Calculated properties

With MS1, we obtain for NbV2Si (Ama2) a density of states within about 0.2 eV of the Fermi energy of 1.209 states/eV per atom.

With r2SCAN+rVV10, we obtain for RuCu4Au4 (I4/mmm) a density of states within about 0.2 eV of the Fermi energy of 0.570 states/eV per atom, a spin polarization near the Fermi level of -46.76 % and a largest on-site spin moment of 1.335 μ_B.